Computed values

α-Al2O3, C replacing O adjacent to Ga replacing Al (CO–GaAl), charge +1, spin 1/2, about C1 symmetry, nucleus: O with 3 Al at 1.81 to 1.98 Å and 1 Ga at 2.08 Å, 2.56 Å from the atom with the most spin; r2SCAN on HSE06 geometries (remark: this charge is never the stable one); quadrupole coupling eQVzz/h of ¹⁷O: 2.45 MHz; net spin on the atom (in its Voronoi cell): 0.063 electrons
α-cristobalite SiO2(101) with 4.9 single silanols per nm², band of the Si-O stretch of OH bonded to Si (mixed with the bend of OH bonded to Si; motion of the slab's own bonds; the lower in wavenumber of 2 such; 2 modes per cell) at the reacting site before the step O-SiMe3* + ZrCp(NMe2)3 → O-Zr(C5H5)(NMe2)2* + SiMe3(NMe2) (earlier: SiMe3(NMe2) binds at O-H and loses NMe2 as HNMe2), 1.6 nm² cell; DFT-PBEsol (remark: such values missed their lab check in r2SCAN+rVV10); harmonic wavenumber (intensity-weighted mean): 884 cm-1
wurtzite GaN (P63mc), O interstitial (O(i)), charge -2, C3v symmetry, local vibrational mode: the 2nd highest of 3 found about its light atoms, in a phonon gap; DFT (r2SCAN) (remark: its lab check passed, but had no case like this); isotope shift of the harmonic wavenumber (¹⁸O in place of ¹⁶O at the defect's O): -11.3 cm-1
first intermediate in the aqueous cleavage of the Si-O bond of Si(OH)3-OB(OH)3⁻ (a cluster model of borosilicate glass) by two HF, 3 further explicit waters, etchant at 1 mol/L, its parts already together, associative path; at this point: adduct; ωB97M-V/SMD//B3LYP-D4; Si-O Wiberg bond order (bond to the leaving group): 0.69; intrinsic atomic orbital charge on the central Si: 1.89 e; intrinsic atomic orbital charge on the leaving O: -0.90 e; Si-F Wiberg bond order (new bond): 0.38
ruthenium (0001) face carrying 25% of a monolayer of I; RPBE (remark: the added element's arrangement is assumed); work function: 4.05 eV
a-InGaO (In:Ga = 1:1), In atom (with a share of the trapped electrons; neighbours O at 2.18, 2.20, 2.27 and 2.33 Å; nearest metal Ga at 2.60 Å; 2.45 Å from the defect) at interstitial H (charge -1; as a hydroxyl; nearest metals In at 2.4 Å, Ga at 2.6 Å, In at 2.8 Å, Ga at 3.1 Å and Ga at 3.3 Å); DFT (r2SCAN) (remark: such values missed their lab check, which had only other elements; a learned potential made the glass; metals trap two of the electrons, and in HSE06 such forms are almost never as stable as charge +1; the sign means little, as η is near 1); quadrupole coupling C_Q of ¹¹⁵In: -327 MHz; field-gradient asymmetry η: 0.90
GeH3 + OH abstraction channel of the gas-phase O + GeH4 reaction; r2SCAN-D4//ωB97X-D3(BJ) (remark: the same calculation in ωB97M-V missed its lab check on activation energies); activation enthalpy at 298 K (from separated reactants, triplet path): -22.7 kJ/mol
grain-boundary diffusion of B in the Σ9 (114)[1-10] symmetric tilt boundary of bcc W; DFT-PBEsol (remark: the same calculation in r2SCAN missed its lab check); activation energy including any defect formation (along [1-10]): 2.15 eV; activation energy including any defect formation (along [22-1]): 4.35 eV; activation energy in the easiest direction minus the bulk's: 0.55 eV; activation energy in the easiest direction minus the bulk's, plus the segregation energy: -3.60 eV
subsurface interstitial F under the stepped Mo(321) surface, the most weakly bound atom of an adsorbed layer of 10.8 F atoms/nm² (6 per cell), with the others left on the surface, most stable site 2.15 to 4.3 Å deep; rev-vdW-DF2 (remark: this method missed its lab check on pure metals); energy relative to F on the surface: 5.20 eV
reaction Mo(N(CH3)2)3(NH)* → Mo(N(CH3)2)2(NH)* + N(CH3)2* on Mo/N-terminated β-Mo2N(001); r2SCAN+rVV10//rev-vdW-DF2 (remark: this method puts whole depositions too far uphill); reaction energy (each species adsorbed separately): -0.02 eV
(2×1)-reconstructed silicon (100) surface with one chlorine atom bonded to each dimer atom, one impact of a neutral 25 eV Kr atom, vertical incidence, aimed 0.1 Å from the highest Si, line passing 0.75 Å from an Cl at z = +1.9 Å and 0.10 Å from an Si at z = 0 (z up from the top), slab 0 K; r2SCAN molecular dynamics (remark: not checked against measurements; one trajectory, not a mean); kinetic energy of the reflected Kr: 1.15 eV; share of its energy that the reflected Kr keeps: 4.6 %; exit angle of the reflected Kr (from the normal): 15 degrees; scattering angle of the reflected Kr (from its incident direction): 165 degrees
AlSb (F-43m), primary Sb recoil, PKA bonded to 4 Al, 144-atom supercell, T = 0 K, recoil about 3° off [100] and 52° from the direction to a bonded neighbor, impact parameter 2.0 Å with the Al atom 4.7 Å ahead, single trajectory at a PKA energy of 13.1 eV; r2SCAN molecular dynamics; time of the highest potential energy: 221.4 fs; distance of the struck atom from its site (at the highest potential energy): 4.12 Å; closest Al-Al approach in the cell: 2.34 Å; closest Al-Sb approach in the cell: 2.33 Å; closest Sb-Sb approach in the cell: 2.46 Å
the reaction Co(iPr-amd)2* → Co(CH3CH(CH3)NC(CH2)NCH(CH3)CH3)(iPr-amd)* + H* on Si-terminated CoSi2(111) precovered with 4.0 I per nm², 1.49 nm² cell, iPr-amd: N,N'-diisopropylacetamidinate; RPBE//rev-vdW-DF2 (remark: may be bound too weakly, as this method favours another spin; it binds differently on the clean surface); energy of the transition state less that on the clean surface, both relative to the gas: 1.27 eV
4H-SiC (P63mc), Mg replacing Si adjacent to a C self-interstitial (Mg(Si)–C(i)), Si_k site, net magnetic moment 0 μB when the charge is 0 and 1 μB when it is -1; hybrid DFT (HSE06); mass-weighted displacement ΔQ between the charge states (0/-1): 2.44 amu^½ Å; largest displacement of an atom between the charge states (0/-1): 0.52 Å
transition state for conversion of HfCl2I2 and HI into HfClI3 and HCl by homogeneous vapor-phase protonolysis, singlet pathway; ωB97X-D3(BJ); H-Cl distance (forming bond): 1.61 Å; H-Cl Mayer bond order (forming bond): 0.38
hydrogenated a-Si containing 10 atomic percent hydrogen (represented by H12Si108), one Kr atom, at one cell's bottleneck, in a ring of 16 Si atoms, centred 1.36 Å from the nearest atom of the undisturbed glass, closest contact Kr to H 2.31 Å; PBE0-D3(BJ) on r2SCAN+rVV10 geometries (remark: not checked against measurements; a learned potential made the glass); barrier to permeation (highest point of the easiest path through the glass, relative to the free gas): 2.23 eV; barrier to diffusion (highest point of the easiest path through the glass, relative to the lowest site): 2.03 eV